Calculated properties

At the r²SCAN level, a Ga atom (with a share of the trapped electrons; neighbours O at 1.87, 1.91 and 1.96 Å; nearest metal Zn at 2.61 Å; 1.46 Å from the defect) at an O vacancy (charge 0; the missing O was bonded to 1 In, 1 Ga and 1 Zn; nearest metals Ga at 1.5 Å, Zn at 1.7 Å, In at 2.1 Å, Ga at 2.8 Å and Ga at 3.3 Å) in amorphous InGaZnO4 of low density (5.53 g/cm³) (remark: not checked against measurements; a learned potential made the glass; with the core hole its sign may differ) shows an initial-state ΔBE(Ga 1s) vs. the Ga mean in the defect-free film of 0.48 eV and an initial-state Ga 1s core-level binding energy shift relative to the same atom in the defect-free structure of 0.15 eV.
According to r²SCAN, a Ga atom (bonded to 4 O; 3.24 Å from the defect) at interstitial H (charge +1; as a hydroxyl; nearest metals Zn at 2.5 Å, In at 2.6 Å, In at 2.9 Å, In at 3.1 Å and Ga at 3.2 Å) in a-InGaZnO (In:Ga:Zn = 4:2:3) (remark: not checked against measurements; a learned potential made the glass; without the cell's charged background, about 0.2 eV higher per unit of positive charge; with the core hole its sign may differ) has an initial-state ΔBE(Ga 1s) vs. the Ga mean in the defect-free film of 0.21 eV and an initial-state Ga 1s core-level binding energy shift relative to the same atom in the defect-free structure of 0.11 eV.
According to r²SCAN, a Ga atom (bonded to 4 O; 3.55 Å from the defect) at an O vacancy holding one H (charge -1; as H on metal; the missing O was bonded to 1 In, 1 Ga and 2 Zn; nearest metals Ga at 1.9 Å, Zn at 2.0 Å, Zn at 2.3 Å, In at 2.9 Å and Zn at 3.5 Å) in a-InGaZnO (In:Ga:Zn = 1:3:6) (remark: not checked against measurements; a learned potential made the glass; it may ionize in a larger cell; metals trap two of the electrons, and in HSE06 such forms are almost never as stable as charge +1; without the cell's charged background, about 0.2 eV higher per unit of positive charge; with the core hole its sign may differ) has an initial-state ΔBE(Ga 1s) vs. the Ga mean in the defect-free film of 0.35 eV and an initial-state Ga 1s core-level binding energy shift relative to the same atom in the defect-free structure of 0.08 eV.
According to r²SCAN, a Ga atom (bonded to 4 O; 3.50 Å from the defect) at an O vacancy holding one H (charge +1; as H on metal; the missing O was bonded to 3 Ga; nearest metals Ga at 1.7 Å, Ga at 2.5 Å, Ga at 2.6 Å, Ga at 3.6 Å and Ga at 3.6 Å) in amorphous Ga2O3 (a-Ga2O3) (remark: not checked against measurements; a learned potential made the glass; includes a lasting rearrangement of the glass; without the cell's charged background, about 0.2 eV higher per unit of positive charge; with the core hole its sign may differ) has an initial-state ΔBE(Ga 1s) vs. the Ga mean in the defect-free film of 0.08 eV and an initial-state Ga 1s core-level binding energy shift relative to the same atom in the defect-free structure of 0.18 eV.
At the r²SCAN level, a Ga atom (bonded to 4 O; to 5 O without the defect; 3.50 Å from the defect) at interstitial H (charge -1; as H on metal; nearest metals Zn at 1.6 Å, Ga at 1.8 Å, Ga at 2.7 Å, Ga at 3.4 Å and Ga at 3.4 Å) in a-InGaZnO (In:Ga:Zn = 1:4:1) (remark: not checked against measurements; a learned potential made the glass; usually not the lowest form at this charge; without the cell's charged background, about 0.2 eV higher per unit of positive charge; with the core hole its sign may differ) shows an initial-state ΔBE(Ga 1s) vs. the Ga mean in the defect-free film of 0.07 eV and an initial-state Ga 1s core-level binding energy shift relative to the same atom in the defect-free structure of -0.02 eV.
According to r²SCAN, a Ga atom (neighbours O at 1.84, 1.85, 1.88 and 1.92 Å; nearest metal Ga at 2.94 Å; 2.39 Å from the defect) at an O vacancy (charge +2; the missing O was bonded to 1 In and 3 Ga; nearest metals In at 2.0 Å, Ga at 2.2 Å, Ga at 2.4 Å, Ga at 2.8 Å and Ga at 3.3 Å) in amorphous oxide of In and Ga in the atomic ratio 1:5 (remark: not checked against measurements; a learned potential made the glass; includes a lasting rearrangement of the glass; without the cell's charged background, about 0.2 eV higher per unit of positive charge; with the core hole its sign may differ) has an initial-state ΔBE(Ga 1s) vs. the Ga mean in the defect-free film of 0.73 eV and an initial-state Ga 1s core-level binding energy shift relative to the same atom in the defect-free structure of 0.59 eV.
At the r²SCAN level, a Ga atom (bonded to 4 O; 3.36 Å from the defect) at an O vacancy (charge +2; the missing O was bonded to 2 In and 1 Ga; nearest metals In at 2.2 Å, In at 2.4 Å, Ga at 2.8 Å, Ga at 3.1 Å and Ga at 3.4 Å) in amorphous oxide of In and Ga in the atomic ratio 1:1 (remark: not checked against measurements; a learned potential made the glass; includes a lasting rearrangement of the glass; without the cell's charged background, about 0.2 eV higher per unit of positive charge; with the core hole its sign may differ) shows an initial-state ΔBE(Ga 1s) vs. the Ga mean in the defect-free film of 0.07 eV and an initial-state Ga 1s core-level binding energy shift relative to the same atom in the defect-free structure of 0.17 eV.
According to r²SCAN, a Ga atom (with a share of the trapped electrons; neighbours O at 1.90, 1.93 and 1.98 Å; nearest metal Ga at 2.40 Å; 2.52 Å from the defect) at interstitial H (charge -1; as a hydroxyl; nearest metals Zn at 2.5 Å, Ga at 2.5 Å, Ga at 2.6 Å, Ga at 2.8 Å and Ga at 3.2 Å) in a-InGaZnO (In:Ga:Zn = 2:3:1) (remark: not checked against measurements; a learned potential made the glass; metals trap two of the electrons, and in HSE06 such forms are almost never as stable as charge +1; without the cell's charged background, about 0.2 eV higher per unit of positive charge; with the core hole its sign may differ) has an initial-state ΔBE(Ga 1s) vs. the Ga mean in the defect-free film of 0.16 eV and an initial-state Ga 1s core-level binding energy shift relative to the same atom in the defect-free structure of 0.07 eV.
According to r²SCAN, a Ga atom (bonded to 4 O; 3.60 Å from the defect) at interstitial H (charge -1; as H on metal; nearest metals Zn at 1.7 Å, In at 1.9 Å, Ga at 2.9 Å, Zn at 3.4 Å and Zn at 3.5 Å) in amorphous In-Ga-Zn oxide (In:Ga:Zn = 1:1:2) (remark: not checked against measurements; a learned potential made the glass; usually not the lowest form at this charge; without the cell's charged background, about 0.2 eV higher per unit of positive charge; with the core hole its sign may differ) has an initial-state ΔBE(Ga 1s) vs. the Ga mean in the defect-free film of -0.28 eV and an initial-state Ga 1s core-level binding energy shift relative to the same atom in the defect-free structure of 0.03 eV.
According to r²SCAN, a Ga atom (bonded to 4 O and 1 H; to 5 O without the defect; 1.82 Å from the defect) at an O vacancy holding one H (charge +1; as H on metal; the missing O was bonded to 4 Ga; nearest metals Ga at 1.8 Å, Ga at 2.0 Å, Ga at 2.2 Å, Ga at 2.2 Å and Ga at 3.3 Å) in amorphous oxide of In and Ga in the atomic ratio 1:2 (remark: not checked against measurements; a learned potential made the glass; without the cell's charged background, about 0.2 eV higher per unit of positive charge; with the core hole its sign may differ) has an initial-state ΔBE(Ga 1s) vs. the Ga mean in the defect-free film of 0.48 eV and an initial-state Ga 1s core-level binding energy shift relative to the same atom in the defect-free structure of 0.42 eV.
According to r²SCAN, a Ga atom (bonded to 4 O; 2.98 Å from the defect) at interstitial H (charge +1; as a hydroxyl; nearest metals Ga at 2.4 Å, Zn at 2.5 Å, Ga at 2.7 Å, Ga at 2.8 Å and Zn at 2.8 Å) in amorphous oxide of Ga and Zn in the atomic ratio 2:1 (remark: not checked against measurements; a learned potential made the glass; without the cell's charged background, about 0.2 eV higher per unit of positive charge; with the core hole its sign may differ) has an initial-state ΔBE(Ga 1s) vs. the Ga mean in the defect-free film of 0.13 eV and an initial-state Ga 1s core-level binding energy shift relative to the same atom in the defect-free structure of 0.20 eV.
At the r²SCAN level, a Ga atom (with a share of the trapped electrons; neighbours O at 1.82, 1.90 and 1.95 Å; nearest metal In at 2.71 Å; 1.67 Å from the defect) at an O vacancy (charge 0; the missing O was bonded to 1 In and 2 Ga; nearest metals In at 1.5 Å, Ga at 1.7 Å, Ga at 2.8 Å, Zn at 3.2 Å and Zn at 3.3 Å) in amorphous In-Ga-Zn oxide (In:Ga:Zn = 2:1:1) (remark: not checked against measurements; a learned potential made the glass; with the core hole its sign may differ) shows an initial-state ΔBE(Ga 1s) vs. the Ga mean in the defect-free film of 0.21 eV and an initial-state Ga 1s core-level binding energy shift relative to the same atom in the defect-free structure of 0.19 eV.
At the r²SCAN level, a Ga atom (bonded to 5 O; 3.63 Å from the defect) at an O vacancy holding one H (charge -1; as H on metal; the missing O was bonded to 1 In, 1 Ga and 1 Zn; nearest metals Zn at 1.5 Å, Ga at 1.6 Å, In at 2.4 Å, Ga at 3.1 Å and Zn at 3.3 Å) in a-InGaZnO (In:Ga:Zn = 1:3:2) (remark: not checked against measurements; a learned potential made the glass; the structure isn't a minimum in HSE06; metals trap two of the electrons, and in HSE06 such forms are almost never as stable as charge +1; without the cell's charged background, about 0.2 eV higher per unit of positive charge; with the core hole its sign may differ) shows an initial-state ΔBE(Ga 1s) vs. the Ga mean in the defect-free film of 0.00 eV and an initial-state Ga 1s core-level binding energy shift relative to the same atom in the defect-free structure of 0.04 eV.
At the r²SCAN level, a Ga atom (bonded to 4 O; 3.83 Å from the defect) at an O vacancy (charge 0; the missing O was bonded to 3 Ga; nearest metals Ga at 1.6 Å, Ga at 1.6 Å, Ga at 2.3 Å, Ga at 3.3 Å and Ga at 3.7 Å) in amorphous oxide of Ga and Zn in the atomic ratio 5:1 (remark: not checked against measurements; a learned potential made the glass; with the core hole its sign may differ) shows an initial-state ΔBE(Ga 1s) vs. the Ga mean in the defect-free film of -0.17 eV and an initial-state Ga 1s core-level binding energy shift relative to the same atom in the defect-free structure of 0.09 eV.
According to r²SCAN, a Ga atom (bonded to 4 O; 2.53 Å from the defect) at interstitial H (charge -1; as H on metal; nearest metals In at 1.8 Å, Zn at 1.9 Å, In at 2.3 Å, Ga at 2.5 Å and Zn at 3.4 Å) in a-InGaZnO (In:Ga:Zn = 5:1:3) (remark: not checked against measurements; a learned potential made the glass; usually not the lowest form at this charge; without the cell's charged background, about 0.2 eV higher per unit of positive charge; with the core hole its sign may differ) has an initial-state ΔBE(Ga 1s) vs. the Ga mean in the defect-free film of -0.19 eV and an initial-state Ga 1s core-level binding energy shift relative to the same atom in the defect-free structure of -0.28 eV.
At the r²SCAN level, a Ga atom (bonded to 5 O; to 6 O without the defect; 2.05 Å from the defect) at an O vacancy holding one H (charge +1; as H on metal; the missing O was bonded to 3 In and 1 Ga; nearest metals Ga at 2.1 Å, In at 2.2 Å, In at 2.3 Å, In at 2.6 Å and Zn at 3.6 Å) in a-InGaZnO (In:Ga:Zn = 3:2:1) (remark: not checked against measurements; a learned potential made the glass; without the cell's charged background, about 0.2 eV higher per unit of positive charge; with the core hole its sign may differ) shows an initial-state ΔBE(Ga 1s) vs. the Ga mean in the defect-free film of 0.07 eV and an initial-state Ga 1s core-level binding energy shift relative to the same atom in the defect-free structure of 0.34 eV.